(111)-oriented polar orthorhombic Hf0.5Zr0.5O2 (space group Pca2_1) between short-circuited molybdenum-terminated MoN(0001) electrodes, ferroelectric: ordered alloy, 6 cation layers, single domain, electrodes: NiAs-type MoN strained to the ferroelectric, interfaces: abrupt, polarization reference: cubic fluorite
functional: RPBE on r²SCAN+rVV10 geometries
remark: not checked against measurements; the electrode is strained by up to 5.4%
E⊥ in the film (normal to the film plane, negative if opposing P): -1.7 MV/cm

wurtzite-phase AlN (0001) layer between two grounded Re (0001) contacts, 8 cation planes thick, hcp Re strained to fit the film, abrupt single-domain model
functional: self-consistent HSE06 on r²SCAN+rVV10 geometries
remark: not checked against measurements; a hybrid is unreliable in the metal
E⊥ in the film (normal to the film plane, negative if opposing P): 0.8 MV/cm

tetragonal (P4mm) PbTiO3(001) sandwiched between RuO2-terminated SrRuO3(001) electrodes under short-circuit conditions, film: 17 cation layers, termination: PbO, biaxial strain: -1%, electrodes: SrRuO3 (cubic perovskite) strained to the film, model: abrupt single-domain
functional: r²SCAN+rVV10
remark: not checked against measurements; sensitive to spin; carriers spilled into the film in r2SCAN+rVV10, so barriers and fields reflect a pinned band edge, not the interface
E⊥ in the film (normal to the film plane, negative if opposing P): -4.6 MV/cm

a shorted capacitor of wurtzite AlN (0001) between RhAl(110) electrodes, 8 cation planes thick, CsCl-type RhAl strained to fit the film, abrupt single-domain model
functional: LDA on r²SCAN+rVV10 geometries
remark: not checked against measurements; the electrode is strained by up to 6.4%; sensitive to the k-mesh
E⊥ in the film (normal to the film plane, negative if opposing P): -1.1 MV/cm

shorted thin-film capacitor of wurtzite-structured GaN(0001) with Hf-terminated HfN(111) as top and bottom electrodes, 8-cation-layer monodomain film, rock-salt HfN electrodes strained to match it
functional: PBEsol on r²SCAN+rVV10 geometries
remark: not checked against measurements; an interface reacted; a band edge is near the Fermi level in r2SCAN+rVV10, so carriers may spill into the film
E⊥ in the film (normal to the film plane, negative if opposing P): -6.2 MV/cm

Mo/o-Hf0.5Zr0.5O2/Mo stack in short circuit ((001)-oriented Pca2_1 film, (110)-oriented metal), monodomain layer 8 cation planes thick, ordered cation sublattice, +1% strain along both in-plane axes, abrupt junctions, bcc Mo strained to be commensurate with the layer, P taken as the difference from cubic fluorite
functional: RPBE on r²SCAN+rVV10 geometries
remark: not checked against measurements
E⊥ in the film (normal to the film plane, negative if opposing P): -2.0 MV/cm

short-circuited Cu(111)/wurtzite GaN(0001)/Cu(111) capacitor, ferroelectric: 8 cation layers, single domain, electrodes: FCC Cu strained to the ferroelectric, interfaces: abrupt
functional: r²SCAN+rVV10
remark: not checked against measurements
E⊥ in the film (normal to the film plane, negative if opposing P): 0.6 MV/cm

a shorted capacitor of polar (Pca21) Hf0.5Zr0.5O2 (001) between W(110) electrodes, 8 cation planes thick, ordered alloy, bcc W strained to fit the film, abrupt single-domain model, polarization counted from cubic fluorite, with 1/2 O added and 1/2 H added for each outermost cation at its top interface, polarized toward the top interface
functional: PBEsol on r²SCAN+rVV10 geometries
remark: not checked against measurements
E⊥ in the film (normal to the film plane, negative if opposing P): 0.5 MV/cm

a shorted capacitor of tetragonal (P4mm) PbTiO3 (001) between Pt(001) electrodes, 9 cation planes thick, ending in TiO2, fcc Pt strained to fit the film, abrupt single-domain model
functional: RPBE on r²SCAN+rVV10 geometries
remark: not checked against measurements; the film is so thin that its interfaces distort its middle; a band edge is near the Fermi level in r2SCAN+rVV10, so carriers may spill into the film
E⊥ in the film (normal to the film plane, negative if opposing P): -3.8 MV/cm

a shorted capacitor of wurtzite Al0.75Sc0.25N (0001) between Si-ended NiSi2(111) electrodes, 8 cation planes thick, ordered alloy with zigzag chains of the rarer cation, fluorite-type NiSi2 strained to fit the film, abrupt single-domain model
functional: RPBE on r²SCAN+rVV10 geometries
remark: not checked against measurements
E⊥ in the film (normal to the film plane, negative if opposing P): -0.5 MV/cm

Ru/o-Hf0.5Zr0.5O2/Ru stack in short circuit ((111)-oriented Pca2_1 film, (0001)-oriented metal), 6 cation planes thick, ordered alloy, hcp Ru strained to fit the film, abrupt single-domain model, polarization counted from cubic fluorite, with 1/2 O removed and 1/2 N added for each outermost cation at its top interface, polarized away from the top interface
functional: RPBE on r²SCAN+rVV10 geometries
remark: not checked against measurements
E⊥ in the film (normal to the film plane, negative if opposing P): 2.3 MV/cm

(001)-oriented polar orthorhombic Hf0.5Zr0.5O2 (space group Pca2_1) between short-circuited titanium-terminated TiN(111) electrodes, 8 cation layers thick, ordered alloy, rock-salt TiN strained to match the film, abrupt interfaces, single domain, polarization referenced to cubic fluorite, 1/2 extra O per outermost cation at the top interface, polarization pointing toward that interface
functional: RPBE on r²SCAN+rVV10 geometries
remark: not checked against measurements
E⊥ in the film (normal to the film plane, negative if opposing P): -2.2 MV/cm

tetragonal (P4mm) BaTiO3(001) sandwiched between RuO2-terminated SrRuO3(001) electrodes under short-circuit conditions, film: 17 cation layers, termination: BaO, biaxial strain: -1%, electrodes: SrRuO3 (cubic perovskite) strained to the film, model: abrupt single-domain
functional: RPBE on r²SCAN+rVV10 geometries
remark: not checked against measurements; sensitive to spin; a band edge is near the Fermi level in r2SCAN+rVV10, so carriers may spill into the film
E⊥ in the film (normal to the film plane, negative if opposing P): -2.8 MV/cm

short-circuited VN(001)/BaTiO3(001)/VN(001) heterostructure with BaTiO3 in the tetragonal P4mm phase, 17 cation planes thick, ending in BaO, rock-salt VN strained to fit the film, abrupt single-domain model
functional: r²SCAN+rVV10
remark: not checked against measurements; carriers spilled into the film in r2SCAN+rVV10, so barriers and fields reflect a pinned band edge, not the interface
E⊥ in the film (normal to the film plane, negative if opposing P): 1.4 MV/cm

short-circuited Ir(111)/wurtzite AlN(0001)/Ir(111) capacitor, ferroelectric: 8 cation layers, single domain, electrodes: FCC Ir strained to the ferroelectric, interfaces: abrupt
functional: LDA on r²SCAN+rVV10 geometries
remark: not checked against measurements
E⊥ in the film (normal to the film plane, negative if opposing P): 1.0 MV/cm

tetragonal P4mm KNbO3(001) ferroelectric capacitor with Pt(001) electrodes under short-circuit boundary conditions, 17 cation planes thick, ending in KO, fcc Pt strained to fit the film, abrupt single-domain model
functional: TASK on r²SCAN+rVV10 geometries
remark: not checked against measurements
E⊥ in the film (normal to the film plane, negative if opposing P): -3.0 MV/cm

tetragonal P4mm KNbO3(001) ferroelectric capacitor with Al(001) electrodes under short-circuit boundary conditions, 16 cation planes thick, ending in NbO2 below and KO above, fcc Al strained to fit the film, abrupt single-domain model, polarized toward the top interface
functional: TASK on r²SCAN+rVV10 geometries
remark: not checked against measurements; an electrode reconstructed; sensitive to the k-mesh; carriers spilled into the film in r2SCAN+rVV10, so barriers and fields reflect a pinned band edge, not the interface
E⊥ in the film (normal to the film plane, negative if opposing P): 0.2 MV/cm

shorted thin-film capacitor of wurtzite-structured AlN(0001) with N-terminated HfN(111) as top and bottom electrodes, single-domain film of 8 cation layers, sharp interfaces, rocksalt HfN electrodes strained to the film lattice
functional: PBEsol in Quantum ESPRESSO on r²SCAN+rVV10 geometries
remark: not checked against measurements
E⊥ in the film (normal to the film plane, negative if opposing P): 9.0 MV/cm